Computed values

crystal	space group	system	theory	calculated lowest direct band-gap energy E_dir [eV]
NaC	I41/acd	(110) surface, 11.9 Å film	HSE06@PBE	4.418